At the r²SCAN level, Al3As2LiSi in P3m1 (temperature: 300, carriers: holes, doping: 19) shows a ratio of the best axis's peak power factor with holes at 300 K by AMSET to the worst axis's at that doping of 57.7, a peak figure of merit with holes at 300 K for an assumed lattice of 0.51, a holes' deformation potential of 3.9 eV, an electronic permittivity, as AMSET was given it of 9.8 and a static permittivity, as AMSET was given it of 12.3.

According to r²SCAN, alpha-arsenic(III) telluride in C2/m (temperature: 300, carriers: holes, doping: 19) has a ratio of the best axis's peak power factor with holes at 300 K by AMSET to the worst axis's at that doping of 8.5, a peak figure of merit with holes at 300 K for an assumed lattice of 0.45, a holes' deformation potential of 2.5 eV and an electronic permittivity, as AMSET was given it of 29.6.

At the r²SCAN level, RuInGa2 in P21/c (temperature: 300, carriers: holes, doping: 19) shows a ratio of the best axis's peak power factor with holes at 300 K by AMSET to the worst axis's at that doping of 2.3, a peak figure of merit with holes at 300 K for an assumed lattice of 0.53, a holes' deformation potential of 1.6 eV and an electronic permittivity, as AMSET was given it of 19.1.

According to r²SCAN, Al2HfO5 in Cmcm (temperature: 300, carriers: holes, doping: 19) has a ratio of the best axis's peak power factor with holes at 300 K by AMSET to the worst axis's at that doping of 3.2, a peak figure of merit with holes at 300 K for an assumed lattice of 0.16, a holes' deformation potential of 2.1 eV, an electronic permittivity, as AMSET was given it of 3.3 and a polar phonon's effective energy of 68 meV.

At the r²SCAN level, AgAlBeMgTe4 in I-4 (temperature: 300, carriers: holes, doping: 19) shows a ratio of the best axis's peak power factor with holes at 300 K by AMSET to the worst axis's at that doping of 1.2, a peak figure of merit with holes at 300 K for an assumed lattice of 0.40, a holes' deformation potential of 1.1 eV, an electronic permittivity, as AMSET was given it of 6.7, a static permittivity, as AMSET was given it of 8.8 and a polar phonon's effective energy of 35 meV.

According to r²SCAN, boron nitride in F-43m (temperature: 300, carriers: holes, doping: 19) has a ratio of the best axis's peak power factor with holes at 300 K by AMSET to the worst axis's at that doping of 1.0, a peak figure of merit with holes at 300 K for an assumed lattice of 0.88, a holes' deformation potential of 4.1 eV, an electronic permittivity, as AMSET was given it of 4.5 and a static permittivity, as AMSET was given it of 6.9.

At the r²SCAN level, CdSb2 in I4122 (temperature: 300, carriers: holes, doping: 19) shows a ratio of the best axis's peak power factor with holes at 300 K by AMSET to the worst axis's at that doping of 1.9, a peak figure of merit with holes at 300 K for an assumed lattice of 0.47, a holes' deformation potential of 1.0 eV and an electronic permittivity, as AMSET was given it of 18.4.